Simulation summary

aqueous conversion of [Ti(C2H3O2)(H2O)5]²⁺ (pentagonal bipyramidal, doublet, ligand bound by 2 carboxyl O) to [Ti(C2H3O2)(H2O)5]²⁺ (octahedral, doublet, ligand bound by 1 carboxyl O), ligand, in any protonation state: acetate by r2SCAN-D4/SMD//B3LYP-D4 with no outer waters (remark: not checked against measurements) → ΔG°(25 °C) 2.0 kJ mol⁻¹
α-cristobalite SiO2(101) with 4.9 single silanols per nm², band of the symmetric N-C stretch of CH3 bonded to N (mixed with the rock of CH3 bonded to N; Si-N stretch of N bonded to two C and Si; the higher in wavenumber of 2 such; one mode per cell) at the reacting site after the step O-SiMe3* + SiH(NMe2)3 → O-SiH(NMe2)2* + SiMe3(NMe2) (earlier: SiMe3(NMe2) binds at O-H and loses NMe2 as HNMe2), 1.6 nm² cell by GGA-PBEsol (remark: the product may have lower forms) → d_avg of the bonds involved in the stretching mode 1.448 Å
amorphous In-Ga-Zn oxide (In:Ga:Zn = 2:1:3), H atom (neighbours Zn at 1.74 Å (which has 4 O), In at 1.82 Å (5 O); nearest O at 2.49 and 2.52 Å) at interstitial H (charge -1; as H on metal; nearest metals Zn at 1.7 Å, In at 1.8 Å, Zn at 2.7 Å, Zn at 2.8 Å and Zn at 3.0 Å) by LAK on r2SCAN geometries (remark: such values missed their lab check, which had only other elements; a learned potential made the glass; usually not the lowest form at this charge; includes a lasting rearrangement of the glass) → ²H C_Q 0.078 MHz, electric field gradient asymmetry parameter 0.01
β-Si₃N₄(0001) with 6.0 × 10¹⁴ NH₂/cm² and 6.0 × 10¹⁴ NH/cm², etch step (*N)2(*NH)TiF + HF(g) → (*N)2TiF2···*NH2 (HF adding across the Ti-N back bond (to *NH); Ti in place of the reacting Si atom), 1.50 nm² cell by rev-vdW-DF2//r2SCAN+rVV10 (remark: not checked against measurements) → initial-state adsorption energy Ead (negative for binding) -0.70 eV, reaction energy ΔEr (product relative to isolated reactants) -0.88 eV
Br/Al(110) at a coverage of 6.7 atoms/nm², recoil ejection of AlBr from the surface, kick along the outward normal to the group AlBr as a whole with ligands that it shared with its neighbours, which has 7 Al-Al, 1 Al-Br and 1 Br-Al bonds to the surface and whose Al lies 2.24 Å below the highest atom, 0.90 nm² cell at 0 K, one trajectory after a recoil of 3.651 eV by r2SCAN molecular dynamics → net potential-energy increase ΔEp after 195.98 fs 2.24 eV, net potential-energy increase ΔEp after 246.62 fs 2.71 eV, net potential-energy increase ΔEp after 305.06 fs 2.67 eV
hydroxylated anatase TiO₂(001) at a terminal OH coverage of 4.7 nm⁻², C atom (in C4H12NSi; bonded to 3 H and C; one of 2 alike) of the adsorbed product of the step O-H* + SiH2(NEt2)2 → O-SiH2(NEt2)* + HNEt2, coverage 0.78 per nm² by PBEsol ΔSCF on r2SCAN+rVV10 geometries (remark: its lab check passed, but had no case like this; the real surface's full reconstruction is left out; the product may have lower forms) → binding energy Eb of the carbon 1s level with respect to the vacuum level of the surface without adsorbates (calibrated to one measured line) 289.82 eV
TaN in Fm-3m, free-standing 1.1 nm thick (100) film, 5 atomic layers by RPBE on rescaled r2SCAN geometries (remark: this method missed its lab check on elements' work functions) → work function Φ 2.80 eV
amorphous InGaZnO4 with 6.9 OH per nm², reaction O-H* + O-Ta(NtBu)(NEt2)2* → (O)2Ta(NtBu)(NEt2)* + HNEt2 (later ligand exchange; following O-H* + Ta(NtBu)(NEt2)3 → O-Ta(NtBu)(NEt2)2* + HNEt2; the grafted Ta is bonded to two O of the surface), 1.16 nm² cell by r2SCAN+rVV10 (remark: not checked against measurements; one patch of a glass that a learned potential made) → reaction energy to the separated products 1.32 eV, reaction energy ΔE before by-product desorption, products adsorbed 0.80 eV, E_des (product) 0.52 eV
diffusive transport of boron in the bulk of copper by RPBE (remark: the same calculation in r2SCAN missed its lab check) → overall diffusion activation energy (migration plus any defect formation) 0.88 eV
vapor-phase abstraction reaction of SiH(CH₃)₃ with fluorine atoms producing Si(CH₃)₃ and HF by ωB97M-V//ωB97X-D3(BJ) → heat of reaction ΔH at 298 K -160.8 kJ mol⁻¹, Gibbs free energy of the products relative to the reactants at 100 °C and 1 bar -168.6 kJ mol⁻¹, Gibbs free energy of the products relative to the reactants at 200 °C and 1 bar -170.6 kJ mol⁻¹, Gibbs free energy of the products relative to the reactants at 300 °C and 1 bar -172.5 kJ mol⁻¹, Gibbs free energy of the products relative to the reactants at 400 °C and 1 bar -174.4 kJ mol⁻¹
bare W(110), band of the C-C stretch of CH bonded to two C and Ru (the lower in wavenumber of 2 such; one mode per cell) at the reacting site after the step RuCp2 → Ru(C5H5)* + C5H5*, 1.1 nm² cell by r2SCAN+rVV10 (remark: not checked against measurements; the product may have lower forms) → infrared intensity per cell for polarization perpendicular to the surface 1.8 km/mol
sphalerite-type AlN with 2.08% Ca occupancy of the cation sites and 2.08% O occupancy of the anion sites, stress-free, one quasi-random Al47CaN47O cell by DFT-LDA (remark: not checked against measurements) → ΔE relative to wurtzite 50.6 meV per formula unit
polar orthorhombic (Pca21) ZrO₂ with Ce on 12.5% of the cation sites, (001) film at 0% biaxial strain, one quasi-random Zr28Ce4O64 cell, uniform polarization reversal with oxygen crossing the cation planes, through Pbcm by r²SCAN (remark: the same calculation in r2SCAN+rVV10 missed its lab check; real films switch at far lower fields) → homogeneous-switching coercive field from the path's steepest slope, forward 13.7 MV/cm, intrinsic coercive field from the maximum slope of the switching path, backward 13.7 MV/cm
w-aluminium nitride, (Ca_Al–Ca_Al) defect complex, charge -1, spin 1/2, about Cs symmetry, nucleus: Ca with 4 N at 2.18 to 2.24 Å, part of the defect, 2.21 Å from the atom with the most spin by r2SCAN on HSE06 geometries → calcium-43 NQCC -3.13 MHz, Voronoi atomic spin population ρ 0.036 electrons
(Be, Zr)-codoped AlN in the rocksalt structure (25% and 25% of cation sites, respectively), stress-free, one quasi-random Al24Be12Zr12N48 cell by r2SCAN+rVV10 → effective coordination number of nitrogen 4.0, mean bond length of nitrogen atoms 1.948 Å
amorphous In-Ga oxide (In:Ga = 3:1), O atom (neighbours In at 2.06 Å (which has 5 O), In at 2.07 Å (5 O), In at 2.14 Å (5 O); 1.8 Å from the defect) at an O vacancy with one H 3.2 Å away (charge 0; as H on metal; the missing O was bonded to 4 In; the metals nearest to the vacant site are In at 1.9 Å, In at 2.0 Å, In at 2.4 Å, In at 3.8 Å and In at 3.8 Å) by r²SCAN (remark: a learned potential made the glass; it may ionize in a larger cell; this form is never the stable one in HSE06) → s contribution to the local spin moment in the PAW sphere 0.005 electrons, p-orbital spin population in the atom's PAW sphere 0.030 electrons
cubic Y2O3 in Ia-3, N on O's site next to interstitial H, charge 0, C1 symmetry, atom: the defect's H, with 1 N and 3 Y as neighbours by r²SCAN → length of the H...O contact with the closest acceptor toward which N-H is directed 2.18 Å, D···A distance (N–H···O, nearest acceptor faced by the bond) 3 Å, θ(N-H...O) to the closest acceptor in front of the N-H bond 135 °
MgZnSe2 in P-4m2, B on Mg's site, an ordered alloy by HSE → nearest-neighbour B–Se distance, charge state +1 2.12 Å, boron displacement from the lattice site in the +1 charge state 0.01 Å
amorphous Al₂O₃ on an amorphous InGaZnO₄ substrate, O atom (bonded to 1 H at 0.99 Å, 1 Ga at 1.91 Å and 1 Zn at 1.98 Å; bonded to the added H; 1.5 Å into the amorphous InGaZnO4 from the interface) at Fe on Ga's site with added H (charge +1; spin moment 5 μB; 1.6 Å into the amorphous InGaZnO4 from the interface) in a stack by r2SCAN ΔSCF on HSE06 geometries (remark: atoms' shifts narrowly missed their lab check; one small model of the interface; the mean of any spin-split line) → O 1s chemical shift relative to the same atom in the absence of the defect 2.45 eV
amorphous In-Ga-O with In:Ga = 1:1, O atom (bonded to 1 In and 2 Ga; 2.60 Å from the defect) at an O vacancy (charge 0; the missing O was bonded to 3 In and 1 Ga; nearest metals Ga at 1.6 Å, In at 2.1 Å, In at 2.6 Å, In at 2.6 Å and Ga at 3.6 Å) by LAK on r2SCAN geometries (remark: such values missed their lab check; a learned potential made the glass; the sign means little, as η is near 1) → ¹⁷O quadrupole coupling C_Q (eQV_zz/h) 3.13 MHz
Zr(NEtMe)4 adsorbed on a free monolayer of h-BN, coverage 0.74 per nm², intact by RPBE-D3//r2SCAN+rVV10 (remark: not checked against measurements) → E_slab+ads − E_slab − E_ads,free -0.80 eV
interstitial H near the interface of Al2O3 on Ge(001), 0.0 Å into the amorphous Al2O3 from interface 2, the lower (001) face of Ge against Al2O3, bonded to 1 O at charge +1, bonded to 1 Ge at charge -1 by HISS (remark: one site in one model; shallow levels aren't counted) → equilibrium charge state for any Fermi level position in the Ge gap 1 e
monoclinic hafnium(IV) oxide, (Ti_Hf–Ca_Hf) defect complex, charge -1, spin 1/2, about C1 symmetry, nucleus: O with 3 Hf at 2.15 to 2.18 Å and 1 O at 2.16 Å, with the most spin by HSE (remark: this charge is never the stable one) → ¹⁷O Fermi contact term -70.8 MHz, axial component of the ¹⁷O hyperfine tensor, (A∥ − A_iso)/2 -92.2 MHz, ¹⁷O NQCC -8.77 MHz, asymmetry parameter η 0.14, Voronoi atomic spin population ρ 0.569 electrons, atomic s spin population ρs (PAW sphere) 0.013 electrons
GaSb (F-43m) with Y replacing 3.12% of the Ga atoms (5.5×10²⁰ cm⁻³), periodic array of neutral dopants, at the undoped r2SCAN+rVV10 lattice, site symmetry 3m, no spin-orbit coupling by r²SCAN (remark: not checked against measurements; another form is close in energy, and other methods may prefer it) → doping shift ΔEv of the lowest-energy component of the split VB edge 0.043 eV, Bloch spectral weight of the lowest level of the split VBM 47 %, Ev(doped) − Ev(undoped) for the second-lowest sublevel of the split edge 0.100 eV, spectral weight of the second-lowest sublevel of the split valence band edge 43 %